Computed values

## Y<sub>2</sub>MgCo<sub>2</sub> (Immm, orthorhombic)
DFT (r2SCAN) results
field gradient Vzz (Y): -3.20 ×10²¹ V/m²
field gradient's asymmetry (Y): 0.98
field gradient Vzz (Mg): 2.10 ×10²¹ V/m²
field gradient's asymmetry (Mg): 0.24
quadrupole coupling size (Mg): 10.1 MHz
highest NQR line (Mg): 2.99 MHz

## La<sub>6</sub>PdAu<sub>2</sub>N (P2<sub>1</sub>/c, monoclinic)
DFT (r2SCAN) results
field gradient Vzz (N): 1.15 ×10²¹ V/m²
field gradient's asymmetry (N): 0.17
quadrupole coupling size (N): 0.571 MHz
highest NQR line (N): 0.452 MHz

## V<sub>3</sub>Rh<sub>2</sub> (I4/mmm, tetragonal)
DFT (r2SCAN) results
field gradient Vzz (Rh): -0.97 ×10²¹ V/m²
field gradient's asymmetry (Rh): 0.00

## Ca3Mg3Zn (P21/m)
DFT (r2SCAN) results
field gradient Vzz (Zn): 3.09 ×10²¹ V/m²
field gradient's asymmetry (Zn): 0.06
quadrupole coupling size (Zn): 9.13 MHz
highest NQR line (Zn): 2.74 MHz

## C8H8CuN4NaO2Se4 (P21/c)
r2SCAN+rVV10 results
field gradient Vzz (Na): 1.51 ×10²¹ V/m²
field gradient's asymmetry (Na): 0.43
quadrupole coupling size (Na): 3.79 MHz
highest NQR line (Na): 1.95 MHz
field gradient Vzz (Cu): -7.49 ×10²¹ V/m²
field gradient's asymmetry (Cu): 0.29

## MgNbNi<sub>6</sub> (P4/mmm, tetragonal)
DFT (r2SCAN) results
field gradient Vzz (Mg): 0.11 ×10²¹ V/m²
field gradient's asymmetry (Mg): 0.00
quadrupole coupling size (Mg): 0.527 MHz
highest NQR line (Mg): 0.158 MHz
field gradient Vzz (Nb): 0.67 ×10²¹ V/m²
field gradient's asymmetry (Nb): 0.00

## AgGaO(SO<sub>4</sub>) (C2/c, monoclinic)
DFT (r2SCAN) results
field gradient Vzz (Ag): -8.34 ×10²¹ V/m²
field gradient's asymmetry (Ag): 0.50
field gradient Vzz (Ga): -23.1 ×10²¹ V/m²
field gradient's asymmetry (Ga): 0.24
quadrupole coupling size (Ga): 95.5 MHz
highest NQR line (Ga): 48.2 MHz

## SrFeF5 (P21/c)
r2SCAN+U results
field gradient Vzz (Sr): 3.53 ×10²¹ V/m²
field gradient's asymmetry (Sr): 0.21
quadrupole coupling size (Sr): 26.1 MHz
highest NQR line (Sr): 4.33 MHz
field gradient Vzz (Fe): 6.80 ×10²¹ V/m²
field gradient's asymmetry (Fe): 0.11

## C<sub>16</sub>H<sub>11</sub>NOS (Cc, monoclinic)
r2SCAN+rVV10 results
field gradient Vzz (O): -17.5 ×10²¹ V/m²
field gradient's asymmetry (O): 0.33
quadrupole coupling size (O): 10.8 MHz
highest NQR line (O): 3.18 MHz
field gradient Vzz (N): -9.16 ×10²¹ V/m²
field gradient's asymmetry (N): 0.03

## Ba<sub>6</sub>N<sub>2</sub>Te<sub>3</sub> (R-3c, rhombohedral)
r2SCAN+rVV10 results
field gradient Vzz (Ba): 9.93 ×10²¹ V/m²
field gradient's asymmetry (Ba): 0.71
quadrupole coupling size (Ba): 56.7 MHz
highest NQR line (Ba): 30.6 MHz
field gradient Vzz (Te): -4.41 ×10²¹ V/m²
field gradient's asymmetry (Te): 0.44

## AgZnRhF<sub>6</sub> (P-31c, trigonal)
DFT (r2SCAN) results
field gradient Vzz (Ag): -2.20 ×10²¹ V/m²
field gradient's asymmetry (Ag): 0.00
field gradient Vzz (Zn): 2.12 ×10²¹ V/m²
field gradient's asymmetry (Zn): 0.00
quadrupole coupling size (Zn): 6.25 MHz
highest NQR line (Zn): 1.87 MHz

## RbYS<sub>2</sub> (R-3m, rhombohedral)
r2SCAN+rVV10 results
field gradient Vzz (Rb): -6.88 ×10²¹ V/m²
field gradient's asymmetry (Rb): 0.00
quadrupole coupling size (Rb): 22.2 MHz
highest NQR line (Rb): 11.1 MHz
field gradient Vzz (Y): 2.17 ×10²¹ V/m²
field gradient's asymmetry (Y): 0.00

## BaAu<sub>3</sub> (Pmmm, orthorhombic)
DFT (r2SCAN) results
field gradient Vzz (Ba): 3.96 ×10²¹ V/m²
field gradient's asymmetry (Ba): 0.73
quadrupole coupling size (Ba): 22.6 MHz
highest NQR line (Ba): 12.3 MHz

## Zr<sub>2</sub>PdSb<sub>3</sub> (P-4m2, tetragonal)
DFT (r2SCAN) results
field gradient Vzz (Zr): -1.56 ×10²¹ V/m²
field gradient's asymmetry (Zr): 0.45
quadrupole coupling size (Zr): 6.65 MHz
highest NQR line (Zr): 1.92 MHz
field gradient Vzz (Pd): 9.76 ×10²¹ V/m²
field gradient's asymmetry (Pd): 0.00

## Y<sub>2</sub>Ru<sub>5</sub>SiB<sub>2</sub> (P4/mbm, tetragonal)
DFT (r2SCAN) results
field gradient Vzz (Y): 12.9 ×10²¹ V/m²
field gradient's asymmetry (Y): 0.66
field gradient Vzz (Si): 3.07 ×10²¹ V/m²
field gradient's asymmetry (Si): 0.00
field gradient Vzz (B): 0.09 ×10²¹ V/m²
field gradient's asymmetry (B): 0.10

## Rb2Sm2US6 (C2/m, #12)
r2SCAN+rVV10 results
field gradient Vzz (Rb): -4.96 ×10²¹ V/m²
field gradient's asymmetry (Rb): 0.10
quadrupole coupling size (Rb): 16.0 MHz
highest NQR line (Rb): 8.02 MHz

## YHf<sub>2</sub>NiCu<sub>2</sub>Al<sub>3</sub> (Amm2, orthorhombic)
DFT (r2SCAN) results
field gradient Vzz (Ni): -2.60 ×10²¹ V/m²
field gradient's asymmetry (Ni): 0.56
quadrupole coupling size (Ni): 10.2 MHz
highest NQR line (Ni): 5.35 MHz
field gradient Vzz (Cu): -3.21 ×10²¹ V/m²
field gradient's asymmetry (Cu): 0.23

## FrCu<sub>2</sub>BrCl<sub>2</sub> (P2<sub>1</sub>/m, monoclinic)
r2SCAN+rVV10 results
field gradient Vzz (Br): -12.8 ×10²¹ V/m²
field gradient's asymmetry (Br): 0.80
quadrupole coupling size (Br): 95.5 MHz
highest NQR line (Br): 52.5 MHz

## KGdThTe<sub>6</sub> (Amm2, orthorhombic)
r2SCAN+rVV10 results
field gradient Vzz (K): 0.45 ×10²¹ V/m²
field gradient's asymmetry (K): 0.56
quadrupole coupling size (K): 0.663 MHz
highest NQR line (K): 0.348 MHz
field gradient Vzz (Gd): 1.63 ×10²¹ V/m²
field gradient's asymmetry (Gd): 0.62

## Tl2Sc2ZrSe6 (C2/m)
r2SCAN+rVV10 results
field gradient Vzz (Tl): -8.30 ×10²¹ V/m²
field gradient's asymmetry (Tl): 0.04
field gradient Vzz (Sc): -0.41 ×10²¹ V/m²
field gradient's asymmetry (Sc): 0.36
quadrupole coupling size (Sc): 2.16 MHz
highest NQR line (Sc): 0.456 MHz

## MgRuSn (P4/nmm, tetragonal)
DFT (r2SCAN) results
field gradient Vzz (Mg): -0.48 ×10²¹ V/m²
field gradient's asymmetry (Mg): 0.00
quadrupole coupling size (Mg): 2.29 MHz
highest NQR line (Mg): 0.687 MHz
field gradient Vzz (Ru): 4.56 ×10²¹ V/m²
field gradient's asymmetry (Ru): 0.00

## Hf<sub>2</sub>Nb<sub>4</sub>In<sub>3</sub>C<sub>3</sub> (C2/c, monoclinic)
DFT (r2SCAN) results
field gradient Vzz (Hf): 9.36 ×10²¹ V/m²
field gradient's asymmetry (Hf): 0.27
quadrupole coupling size (Hf): 763 MHz
highest NQR line (Hf): 162 MHz

## MgFeW<sub>2</sub>N<sub>4</sub> (P2<sub>1</sub>/m, monoclinic)
DFT (r2SCAN) results
field gradient Vzz (Mg): -1.21 ×10²¹ V/m²
field gradient's asymmetry (Mg): 0.01
quadrupole coupling size (Mg): 5.83 MHz
highest NQR line (Mg): 1.75 MHz
field gradient Vzz (Fe): 3.46 ×10²¹ V/m²
field gradient's asymmetry (Fe): 0.02

## Sr<sub>4</sub>LaY<sub>3</sub>Te<sub>8</sub> (R-3m, rhombohedral)
r2SCAN+rVV10 results
field gradient Vzz (La): 0.05 ×10²¹ V/m²
field gradient's asymmetry (La): 0.00
quadrupole coupling size (La): 0.261 MHz
highest NQR line (La): 0.056 MHz
field gradient Vzz (Y): -0.48 ×10²¹ V/m²
field gradient's asymmetry (Y): 0.69